Simulation summary

At the WC level, β-LiAl [Fd-3m] ([001] axis strained uniaxially by +2%) shows a density of states within about 0.2 eV of the Fermi level of 0.171 states/eV per atom and a mean Fermi velocity of 5.781 10⁵ m/s.

According to DFT-LDA, InSbNAs [P3m1] (remark: doubtful) has a density of states within about 0.2 eV of the Fermi level of 0.061 states/eV per atom.

At the DFT-LDA level, W3Mo5 [Cmm2] ([100] axis strained uniaxially by +3.6%) shows a density of states within about 0.2 eV of the Fermi level of 0.650 states/eV per atom.

According to r²SCAN, Cs-I has a density of states within about 0.2 eV of the Fermi level of 1.170 states/eV per atom and a mean Fermi velocity of 6.157 10⁵ m/s.